compound, symmetry, system, theory, remark, result
GaPSe3Te, No. 1, "Al at the Ga position, 1 in 6", GGA-PBEsol, -, substitution energy -0.48 eV
ordered CdS0.25Te0.75, No. 25, "Br at the S position, 1 in 4", HSE, -, calculated widest gap near the Fermi level 1.241 eV; calculated gap between filled and empty levels 0.000 eV
BaCaAsF, No. 129, "(101) face, 8.4 Å film", HSE, "doubtful: the cells may differ in a second way, such as a distortion that only some of them made, so their differences needn't come from the stated change", calculated smallest direct gap 2.064 eV
Ti6Co5Ir, No. 71, -, HSE, doubtful: it includes the strain energy of another functional's geometry, energy of formation -0.64 eV per atom
Hf6Ir5Rh, No. 2, -, AM05, -, density of states within about 0.4 eV of the Fermi level 0.473 states/eV per atom
AuCu3Sn2Bi2, No. 156, -, r²SCAN, -, calculated band gap 0.00 eV
ordered Zr0.875Ti0.125N, No. 123, "neutral interstitial B, 32-atom cell", GGA-PBEsol, -, density of states within about 0.4 eV of the Fermi level 0.304 states/eV per atom
wolframite-type FeMoO4, P2/c, "(110) surface, 10.7 Å film", SCAN+rVV10, doubtful, net moment 0.65 μB per atom
H3GaNF3, No. 39, -, SevenNet-l3i5 (machine-learned potential), -, energy of formation -1.59 eV per atom
Hf4AuS8, No. 216, -, GGA-PBEsol, -, lattice constant a 10.39 Å; density 6.919 g/cm³; mean distance to the nearest neighbour 2.477 Å; shortest distance between two atoms 2.394 Å
Cs2PoI6, No. 225, "(111) face, 6.8 Å film", HSEsol, -, calculated smallest direct gap 2.797 eV
MgTi2Nb, No. 123, -, HISS, -, density of states within about 0.4 eV of the Fermi level 0.898 states/eV per atom
D019 Ti3In, -, "Si at the In position, 1 in 6", GGA-PBEsol, -, density of states within about 0.4 eV of the Fermi level 1.154 states/eV per atom
Pd12AuBi3, P4/mmm, "Ag substituting for Pd (site 2 of 5), 1 in 24", r²SCAN, -, lattice constant a 4.104 Å; lattice constant c 16.07 Å; mean distance from the doped site to its 12 nearest neighbours 2.893 Å; change in volume per atom 0.672 %
Pt3Ni2CuAl9, No. 156, "Ga at the Pt position (site 1 of 3), 1 in 9", GGA-PBEsol, -, substitution energy 2.72 eV
MgRh2Si, No. 225, "(110) face, 6.3 Å film", GGA-PBEsol, -, surface energy 1.59 J/m²